Computed values

rVV10 gives FePb2C6P6 (space group P-3, trigonal) (remark: doubtful) a direction-averaged hole mass mh (harmonic mean) of 0.756 m0.
PET-OMat-S (machine-learned potential) gives Zr3V (space group Cmcm, orthorhombic) a compression modulus of 89 GPa.